First-principles data

* zircon-type YAsO4: DFT-PBEsol length of lattice vector a 7.051 angstrom, c-axis length 6.273 angstrom; vs experiment: a = 7.039, c = 6.272 Å (chernovite, single crystal)